Compound & Symmetry & System & Method & Remark & Density of states N(E) averaged over approximately E$_F$ ± 0.4 eV [states/eV per atom] \\
\hline
beta1-Cu3Al & Fm-3m & Cd substituting for Al, 25% Cd & DFT-PBEsol & doubtful: the k-mesh, or the interpolation on it, may be too coarse & 0.298 \\
Sc3 Se1 & Pnma & $\mathrm{La_{Sc}}$ (14-fold site), site fraction 1/24 & DFT-r2SCAN & - & 0.960 \\